First-principles data

Within PBE0-D3(BJ)//ωB97X-D3(BJ), the gas-phase dissociative electron attachment e⁻ + ZnEt2(AsH3) → ZnEt(AsH3)⁻ (as loosely held pieces) + C2H5 (remark: not checked against measurements) is found to have a 0 K thermochemical threshold energy of 1.90 eV.

An O atom (bonded to C; one of 2 alike) of gaseous dicarbonyl(cyclopentadienyl)(ethyl)ruthenium (RuCpEt(CO)2) (isolated molecule) was studied in r²SCAN on r²SCAN+rVV10 geometries, where its O Bader charge (ground state) equals -1.16 e and its Q_Bader of O (final state, incl. core-hole charge) equals -0.68 e.

The band of the skeletal bend at Mo bonded to Cl and three O (mixed with the skeletal bend at Ge bonded to three Ge and O; the lower in wavenumber of 2 such; one mode per cell) at the reacting site after the step O-H* + MoO2Cl2 → O-MoO2Cl* + HCl on Ge(100)-(2×1), with one OH and one H on each dimer, and every OH on the same side of the row (1.3 nm² cell) was studied in PBEsol (remark: not checked against measurements; the product may have lower forms; rough, from few k-points), where its total in-plane IR intensity per cell (both components added) equals 1.1 km/mol.

V(Si) in hafnon (HfSiO4) (net charge -2, spin quantum number 1, approx. C2 local symmetry) was studied in DD-PBE0 on HSE06 geometries (remark: this charge is never the stable one), where its sum of Hf atomic spin populations equals -0.02 electrons, its sum of O atomic spin populations equals 2.00 electrons and its sum of Si atomic spin populations equals 0.02 electrons.